DFT results

At the ωB97X-D3(BJ) level, gaseous HfF2Cl2⁻ (doublet, anion of: dichlorodifluorohafnium) shows a vibrational zero-point energy of 0.142 eV, a lowest harmonic vibrational frequency of 68 cm-1 and a highest vibrational frequency in the harmonic approximation of 570 cm-1.
According to r2SCAN-D4//ωB97X-D3(BJ), the gas-phase ion-pair formation e⁻ + GaMe2(CF3) → GaMe(CF3)⁺ + CH3⁻ + e⁻ (remark: not checked against measurements) has a minimum energy thermochemically required for the reaction at 0 K of 10.19 eV.
According to DFT (r2SCAN), Mn at the Σ5 (210)[001] symmetric tilt grain boundary in fcc Cu (substituting for Cu, 3.5 solute atoms per nm²) has a minimum Mn–Cu separation of 2.65 angstrom, a Mn solute Bader net charge of 0.77 e, an expansion normal to the boundary relative to the clean boundary of 0.14 angstrom and a magnetic moment of the Mn impurity of 4.12 μ_B.
According to LAK on r2SCAN geometries, an O atom (neighbours In at 2.08 Å (which has 5 O), In at 2.16 Å (6 O), In at 2.19 Å (6 O); 2.93 Å from the defect) at an O vacancy holding one H (charge -1; as H on metal; the missing O was bonded to 1 In and 2 Ga; nearest metals Ga at 1.8 Å, In at 2.1 Å, Ga at 2.7 Å, In at 3.2 Å and Zn at 3.3 Å) in amorphous InGaZnO_x (In/Ga/Zn molar ratio 2/1/1) (remark: such values missed their lab check; a learned potential made the glass; it may ionize in a larger cell; metals trap two of the electrons, and in HSE06 such forms are almost never as stable as charge +1; includes a lasting rearrangement of the glass; the sign means little, as η is near 1) has a ¹⁷O QCC (C_Q) of -5.04 MHz and a quadrupolar asymmetry parameter ηQ of 0.99.
According to CCSD(T)//ωB97X-D3(BJ), dissociative electron ionisation of an isolated RuO₂(OH)₂ molecule into RuO₂(OH)⁺, neutral OH and 2 outgoing electrons (remark: not checked against measurements; some of this molecule's thresholds have a large triples correction) has a minimum energy thermochemically required for the reaction at 0 K of 12.69 eV.
According to PBE0-D3(BJ)//ωB97X-D3(BJ), the gas-phase dissociation GeF4 → GeF3 + F (remark: not checked against measurements) has a D_0 of 5.08 eV.
According to PBEsol + Landauer transport, the bcc Ta Σ3[1-10](77-2)/(1 1 10) ATGB (remark: the same calculation in r2SCAN missed its lab check) has a Sharvin-corrected specific resistance of 0.580 fΩ m², a mean electron reflection probability for incidence from the (77-2) grain of 50.2 %, a mean electron reflection probability for incidence from the (1 1 10) grain of 51.6 % and a Landauer–Büttiker conductance per unit area of 0.8773 ×10¹⁵ S/m².
At the r2SCAN + a Boltzmann size-effect model level, hexagonal NbSi₂ ((0001) top surface, current in that plane and perpendicular to [11-20], single crystal with fully diffuse surfaces) (remark: not checked against measurements; its bulk resistivity comes from a calculation that missed its lab check) shows a square-wire resistivity at 295 K and 5 nm linewidth of 78.9 micro-ohm cm, a square-wire resistivity at 295 K and 10 nm linewidth of 58.6 micro-ohm cm and a square-wire resistivity at 295 K and 20 nm linewidth of 48.7 micro-ohm cm.
According to DD-r2SCAN, Y on Si's site in α-quartz SiO2 (P3221) (net spin 2 μB at charge +1 and 1 μB at charge 0) (remark: it has rearranged away from the named sites; the same atoms are lower as another defect; from an extrapolated curve; such barriers missed their lab check, and real ones can be far lower) has a hole capture barrier Eb (classical, CCD, initial charge state q = 0) of 0.22 eV.
According to DFT (r2SCAN), the (111) coherent twin boundary in ZnSe (No. 216) (a rotation twin, under 2% compressive biaxial strain in the plane, repeated every 36 Å) (remark: not checked against measurements; a shift away from the gap comes only from the repetition) has a theoretical band gap reduction of -0.002 eV, a valence band maximum relative to that of the perfect crystal of 0.003 eV and a conduction band minimum relative to that of the pristine bulk of 0.005 eV.
At the rev-vdW-DF2 level, substitutional N at a site 2.3 Å below the Ru(10-11) surface (N relaxes off the site) (remark: this method missed its lab check on pure metals) shows a formation energy of substitutional N at the Ru site relative to NH₃(g) − 3/2 H₂(g) and Ru(s) of 3.63 eV and a seg. energy (ref. like site at depth 4.4 Å, negative favors this site) of -0.44 eV.
At the r2SCAN+rVV10 level, SiH₄ on AlN(0001) with 75% of top Al sites capped by NH₂ and 25% by NH₃ (coverage 1.00 per nm², intact) (remark: the slab has an unscreened polarization field) shows a Bader charge on the adsorbate (net, positive for electron loss) of -0.01 e and a vacuum level shift upon adsorption of 0.11 eV.